Simulation summary

We ran hybrid DFT (HSE06) on Cu3Nb2O8 (P-1) and found that its average volume per atom is 12 Å^3/atom.
When NdCu3Ni4O12 (Im-3) is calculated with DFT (r2SCAN), the G is 101 GPa and the elastic modulus is 263 GPa.
When Cu3TiSe4 (P-43m) is calculated with r²SCAN with the coupling to phonons, the linear specific heat coefficient at the r2SCAN level is 35.96 mJ/(mol K²).
We ran DFT (r2SCAN) on the (211) face of MnAu (P4/mmm) and found that its work function is 4.2 eV.
When In4GeSe4 (Pa-3) is calculated with r²SCAN, of the electrons alone, at long wavelengths, the n_max − n_min is 0.000 and the optical index n is 2.989.
When Cd3Al2Ge3O12 (Ia-3d) is calculated with DFT (r2SCAN), the theoretical density is 6.02 g cm⁻³, the formation energy with respect to competing phases is -32 meV atom⁻¹ and the E_coh per atom is 4.90 eV per atom. When it is measured, the density is 5.97 g/cm³ (garnet, powder, buoyancy in n-octane).
We ran DFT (r2SCAN) on AcAlO3 (Pm-3m) and found that its theoretical density is 8.71 g cm⁻³, its formation energy with respect to competing phases is -111 meV atom⁻¹ and its E_coh per atom is 6.72 eV per atom.
When LaNi4As2 (P4_2/mnm) is calculated with DFT (r2SCAN), the calculated E_g is 0.0 eV.
We ran DFT (r2SCAN) on CuZn2AlTe4 (I-42m) and found that its incompressibility is 53 GPa.
We ran DFT (r2SCAN) on MnNi6Ge (P4/mmm) and found that its second-highest principal plasma energy divided by the highest is 0.99, its solar-weighted absorptance of a planar surface is 36 %, its light transmittance τ_v of a layer of thickness 10 nm under daylight illumination is 17.5 %, its LSPR quality factor −ε′/ε″ (λ = 555 nm) is 0.46, its reflectivity at 555 nm is 66 % and its reflectance contrast between polarisations at 555 nm is 0 points.
When orthorhombic barium cerate (Pnma) is calculated with DFT (r2SCAN), the G is 51 GPa and the elastic modulus is 133 GPa.
When Sm4SnS2 (Cmcm) is calculated with r²SCAN, with independent particles, the film extinction coefficient at 365 nm is 1.90 and the index of refraction of the film at 365 nm is 2.07.